DFT results

| compound | space group | system | theory | result |
|---|---|---|---|---|
| w-boron nitride(11-20) surface | P6_3mc, No. 186 | 11.5 Å thin film | PBE | surface energy 2.2 J/m² |
| As3 Ga5 Sb2 | Cm, No. 8 | neutral arsenic vacancy (VAs) (site 1 of 3), supercell of 30 atoms | PBEsol | mean outward shift of the defect site's first shell of neighbours -0.357 Å; largest shift of a host atom 0.926 Å |